{"compound": "Dy3Al4", "space_group": "P-4m2", "method": "r²SCAN", "remark": "4f moments left out", "magnetization M [μ_B/atom]": 0.0}
{"compound": "cobalt aluminum germanide (Co4Al3Ge)", "space_group": "Pmmm, #47", "method": "r²SCAN", "magnetization M [μ_B/atom]": 0.0}